At the r2SCAN+rVV10 level, HgAlCl4 in P-1 shows a principal EFG component V$_{zz}$ at the Hg site of -39.0 ×10²¹ V/m², a η$_{Q}$(Hg) of 0.26, a Hg quadrupolar coupling magnitude of 365 MHz and a highest ν$_{NQR}$(Hg) of 184 MHz.

According to r²SCAN, Pt$_{3}$InB in R-3m, rhombohedral has a principal EFG component V$_{zz}$ at the Pt site of -23.9 ×10²¹ V/m² and a η$_{Q}$(Pt) of 0.66.

At the r²SCAN level, Ta2MnPt9 in P4/mmm shows a principal EFG component V$_{zz}$ at the Ta site of -0.76 ×10²¹ V/m², a Ta quadrupolar coupling magnitude of 58.3 MHz and a highest ν$_{NQR}$(Ta) of 12.5 MHz.

At the r²SCAN level, Sc$_{3}$Pt$_{2}$Si$_{3}$ in Cmcm, orthorhombic shows a principal EFG component V$_{zz}$ at the Pt site of 19.3 ×10²¹ V/m² and a η$_{Q}$(Pt) of 0.10.

According to r²SCAN, CsAu(NH$_{3}$) in C2/c, monoclinic has a principal EFG component V$_{zz}$ at the Au site of 16.9 ×10²¹ V/m² and a η$_{Q}$(Au) of 0.65.

At the r²SCAN level, Ca$_{2}$NiIr$_{3}$ in R-3m, rhombohedral shows a principal EFG component V$_{zz}$ at the Ni site of -0.08 ×10²¹ V/m² and a η$_{Q}$(Ni) of 0.00.

At the r2SCAN+rVV10 level, Tl$_{2}$HgI$_{8}$ in C2/m, monoclinic shows a principal EFG component V$_{zz}$ at the Hg site of 13.1 ×10²¹ V/m², a η$_{Q}$(Hg) of 0.03, a Hg quadrupolar coupling magnitude of 123 MHz and a highest ν$_{NQR}$(Hg) of 61.4 MHz.

At the r²SCAN level, NbPd2Pt in I4/mmm shows a principal EFG component V$_{zz}$ at the Pt site of -23.2 ×10²¹ V/m² and a η$_{Q}$(Pt) of 0.00.